DFT results

MgZn2O3 (R3m) was studied in r²SCAN, where its electron effective mass for density of states calculations equals 0.26 mₑ, its valence-band DOS effective mass equals 4.82 mₑ and its static dielectric constant ε0 equals 7.8.